DFT results

HSE06 run on AgFeZr₂F₁₁ (space group C2/m), Hf_{Zr}, substituted fraction x = 1/4 (remark: doubtful: it includes the strain energy of another functional's geometry) finished: substitution energy = -0.09 eV
WC run on La₆Sn₂NO (space group Fm3̄m), C_{N}, substituted fraction x = 1/4 (remark: doubtful: it includes the strain energy of another functional's geometry) finished: substitution energy = 3.09 eV
vdW-DF2 run on CuInGeO₄ (space group Cc), Sn_{Ge}, substituted fraction x = 1/4 (remark: doubtful: it includes the strain energy of another functional's geometry) finished: substitution energy = 0.65 eV
PBEsol run on wurtz-stannite Ag₂CdSiS₄, As_{Cd}, substituted fraction x = 1/4 finished: substitution energy = 2.40 eV
PET-OMat-S (machine-learned potential) run on In₂Ga₅P₆As (space group P1), Al_{In} (next to 2 As and 2 P), substituted fraction x = 1/4 finished: substitution energy = -0.83 eV
r2SCAN+SOC run on MoIr₃ (space group P6₃/mmc), Be_{Ir}, substituted fraction x = 1/18 (remark: doubtful: it includes the strain energy of another functional's geometry) finished: substitution energy = 0.54 eV
r2SCAN run on CuInSiTe₄ (space group I4̄), S_{Te}, substituted fraction x = 1/20 finished: substitution energy = -0.60 eV
r2SCAN+D3(BJ)+SOC run on Hg₅S₂Te₃ (space group I4̄m2), As_{S}, substituted fraction x = 1/10 (remark: doubtful: it includes the strain energy of another functional's geometry) finished: substitution energy = 0.99 eV
PBEsol run on Cd₄HgSeTe₄ (space group P1), Zn_{Cd} (site 4 of 4), substituted fraction x = 1/12 finished: substitution energy = -0.03 eV
HSE06 run on PuOsB₄ (space group Cmmm), Co_{Os}, substituted fraction x = 1/4 (remark: not the ground state; doubtful: it includes the strain energy of another functional's geometry) finished: substitution energy = 0.68 eV
HSE06 run on Cd₂GeAs₄ (space group Pnma), Ag_{Cd}, substituted fraction x = 1/8 finished: substitution energy = 0.87 eV
AM05 run on Ge (space group P3̄m1), Rh_{Ge}, substituted fraction x = 1/36 (remark: doubtful: it includes the strain energy of another functional's geometry) finished: substitution energy = 0.45 eV
BEEF-vdW run on TaPd2 (space group Immm), Na substituting for Ta, 1 in 9 finished: substitution energy = 1.90 eV
HSE06 run on CaY2ZrO6 (space group R3), Lu substituting for Y (site 2 of 2), 1 in 8 (remark: doubtful: it includes the strain energy of another functional's geometry) finished: substitution energy = 0.22 eV
BEEF-vdW run on Hf3Zn3N (space group Fd-3m), Y substituting for Hf, 1 in 12 (remark: doubtful: it includes the strain energy of another functional's geometry) finished: substitution energy = 0.26 eV
PET-OMAD-S (machine-learned potential) run on SnGe₄ (space group Cm), In_{Sn} (site 1 of 2), substituted fraction x = 1/6 finished: substitution energy = 0.26 eV